When Ba3TaTi2O9 (P4/mmm) (+2% biaxial strain in the (001) plane) is calculated with r2SCAN meta-GGA, the cell length a is 4.115 angstrom, the unit-cell parameter c is 11.99 angstrom, the density is 6.808 g/cc, the mean nearest-neighbour (NN) spacing is 2.167 angstrom, the minimum distance from Ta to its nearest neighbors is 1.975 angstrom and the maximum first-shell bond length around tantalum is 2.057 angstrom.
When Si₄GeC₃ (P4̄3m, no. 215) (-3% (001) biaxial strain) is calculated with vdW-DF-cx, the mean density of states in a window of roughly ±0.2 eV centred on E_F is 0.127 states/eV per atom.
We ran PET-MAD-S 1.6+D3(BJ) (machine-learned potential) on trigonal tellurium (applied [11̄00]–[112̄0] shear of +1.5%) and found that its energy relative to the unstrained structure is 0.285 meV/atom and its stress in shear is 0.145 GPa.
When InSc₂N₃ (P3̄m1, no. 164) is calculated with LAK (remark: doubtful: it includes the strain energy of another functional's geometry), the energy relative to the C2/m ordering with 50% unlike pairs is -10.08 meV/atom.
When PbSi₃C₂Ge₂ (P3m1, no. 156) (external pressure of 6 GPa) is calculated with rev-vdW-DF2, the atomic volume is 15.6 Å³/atom.
We ran PBE+D3(BJ) on ordered In₀.₂₅Ga₀.₇₅S (P3m1, no. 156) and found that its E_form is -0.68 eV atom⁻¹.
We ran optB88-vdW on BiTe (P-3m1) (-3% biaxial strain in the (0001) plane, other dimensions held) and found that its calculated band-gap energy is 0.00 eV.
We ran DFT (PBE) on trigonal elemental selenium and found that its incompressibility is 10 GPa. In experiments on it, the bulk modulus is 9.1 GPa (hexagonal, 298 K).
When Co₂Li₇RbO₆ (C2/m, no. 12) is calculated with r2SCAN meta-GGA, the largest atomic spin magnetic moment is 2.510 μB.
We ran r2SCAN meta-GGA on NbFeAs₂Cl₂ (P6̄m2, no. 187) (ferromagnetic (0001) sheets with alternating magnetization) and found that its calculated band-gap energy is 0.00 eV.
When ordered Ge₀.₂₅Si₀.₇₅O₂ (P4̄m2, no. 115) (external pressure of 9 GPa) is calculated with DFT (PBE), the atomic volume is 17.2 Å³/atom.
When K₂O₆BrCl (R3m, no. 160) (+2.4% axial strain in the [11̄00] direction) is calculated with DFT-LDA, the hole effective mass (harmonic mean over directions) is 2.447 m0.
We ran DFT (PBEsol) on Au₃PtZrLu (Cm, no. 8) and found that its total DOS at the Fermi energy is 0.364 states/eV per atom.
When NiPtFe₆ (P4/mmm, no. 123) (-2.25% (110) biaxial strain) is calculated with MACE-MPA-0 (machine-learned potential), the energy relative to the unstrained structure is 6.008 meV/atom and the mean in-plane stress (negative in compression) is -3.012 GPa.
When MgSnN₂ (magnesium tin nitride) (P3m1, no. 156) is calculated with DFT-LDA, the atomic volume is 13.7 Å³/atom.
We ran r2SCAN meta-GGA on Ta₂Al₂Pb₃BaO₁₂ (I4mm, no. 107) and found that its density is 9.163 g/cc, its mean nearest-neighbour (NN) spacing is 2.096 angstrom, its cell length a is 5.606 angstrom, its unit-cell parameter c is 15.76 angstrom and its average of the 6 shortest interatomic distances from the Ta site is 1.985 angstrom.
When In₂AsPO₈ (C2, no. 5) is calculated with DFT (PBEsol), the electron effective mass is 0.67 m0.
When InVO4 (I41/a) (on the lattice of YVO4) is calculated with B3LYP, the calculated minimum direct energy gap is 3.407 eV.
We ran DFT (PBE) on Ag3Ni (Pm-3m) and found that its mean Fermi velocity ⟨v_F⟩ is 4.716 10⁵ m/s, its isotropic shear modulus μ (Hill approximation) is 28.55 GPa, its Hill-averaged Young's modulus is 78.98 GPa, its elastic stiffness constant C11 is 128.2 GPa, its elastic stiffness constant C12 is 105.0 GPa and its elastic stiffness constant C44 is 51.31 GPa.
When SnTiPb₂O₆ (Amm2, no. 38) is calculated with DFT (PBEsol) (remark: doubtful: the cell's symmetry or starting geometry may have kept it from a lower structure), the calculated band-gap energy is 2.20 eV.
When CuPt-type In₀.₅Ga₀.₅As is calculated with DFT (PBE) (remark: doubtful), the isotropic shear modulus μ (Hill approximation) is 29.87 GPa, the Hill-averaged Young's modulus is 75.76 GPa, the ν_VRH is 0.268, the theoretical Vickers hardness (H_v, empirical model) is 4.510 GPa, the polycrystalline longitudinal elastic wave velocity v_l is 4.258 km/s and the speed of sound (shear waves, polycrystal) is 2.396 km/s.
We ran MACE-MPA-0 (machine-learned potential) on ZrSnO4 (Cmmm) (-3% biaxial strain in the (010) plane, other dimensions held) and found that its lowest zone-center optical phonon frequency (negative if imaginary) is 62.36 cm^-1.
We ran DFT (PBEsol) on Co₆TiGe₃Si₃ (P3m1, no. 156) (-3% biaxial strain parallel to (0001), zero out-of-plane strain) and found that its mean density of states in a window of roughly ±0.4 eV centred on E_F is 0.678 states/eV per atom, its spin polarization ratio near the Fermi energy is -0.57 %, its largest atomic spin magnetic moment is 0.153 μB, its energy relative to the unstrained structure is 33.53 meV/atom and its mean in-plane stress (negative in compression) is -16.34 GPa.
We ran BLYP on ordered FeS₀.₂₅Te₀.₇₅ (Pmm2, no. 25) (+2% (100) biaxial strain) (remark: doubtful: it relaxed to a cell whose proportions differ from the given one's by over 8%) and found that its atomic volume is 25.9 Å³/atom.